First-principles data

KFe$_{2}$BiAs (space group I4mm), ε$_{biax}$ = +2.25% in the (100) plane by DFT (PBEsol) (remark: doubtful) => energy relative to the unstrained cell -2.020 meV/atom
EuBi$_{3}$ (space group P4/mmm), ε$_{biax}$ = +0.75% in the (001) plane by r2SCAN meta-GGA (remark: doubtful: the k-mesh, or the interpolation on it, may be too coarse) => energy relative to the unstrained cell 0.505 meV/atom, mean in-plane stress, positive in tension 0.203 GPa
ZrTi$_{5}$ (space group P$\bar{6}$m2), +1% axial strain in the [11$\bar{2}$0] direction by EAM (force field) => energy relative to the unstrained cell 0.458 meV/atom, uniaxial stress, positive in tension 0.761 GPa
BaSrTi2O6 (space group R3m), -3% biaxial strain in the (0001) plane by rigid-ion Morse (force field) (remark: doubtful) => energy relative to the unstrained cell 28.55 meV/atom, mean in-plane stress, positive in tension -12.95 GPa
In$_{4}$PAs$_{2}$Sb (space group R3m), ε$_{biax}$ = +2% in the (0001) plane by DFT-LDA => energy relative to the unstrained cell 7.905 meV/atom, mean in-plane stress, positive in tension 2.145 GPa
SrC$_{2}$N$_{2}$S$_{2}$ (space group C2/c), -1.6% axial strain in the [010] direction by PET-OMat-S (machine-learned potential) => energy relative to the unstrained cell 0.502 meV/atom, uniaxial stress, positive in tension -0.452 GPa
Ni$_{2}$CuSn (space group P3m1), under biaxial strain of -4.5% in the (0001) plane, other dimensions fixed by MACE-MPA-0 (machine-learned potential) => energy relative to the unstrained cell 71.40 meV/atom, mean in-plane stress, positive in tension -21.56 GPa
ScBiAl$_{2}$O$_{6}$ (space group R3), -1.6% axial strain in the [0001] direction by MACE-MPA-0 (machine-learned potential) => energy relative to the unstrained cell 1.705 meV/atom, uniaxial stress, positive in tension -3.192 GPa
Al$_{2}$PAs (space group R3m), -1.5% strain along the [1$\bar{1}$00] axis, no transverse cell relaxation by DFT (PBEsol) => energy relative to the unstrained cell 2.297 meV/atom, uniaxial stress, positive in tension -2.215 GPa
Ge2SiN4 (space group R3m), +0.75% biaxial strain in the (0001) plane by PET-OMat-S (machine-learned potential) => energy relative to the unstrained cell 2.020 meV/atom, mean in-plane stress, positive in tension 4.506 GPa
Hg$_{4}$ZnSe$_{5}$ (space group R3m), +2% axial strain in the [0001] direction by DFT (PBEsol) => energy relative to the unstrained cell 2.191 meV/atom, uniaxial stress, positive in tension 1.302 GPa
In2GaAlS5O (space group Cm), -3.6% uniaxial strain along [010] by DFT (PBEsol) => energy relative to the unstrained cell 10.10 meV/atom, uniaxial stress, positive in tension -4.813 GPa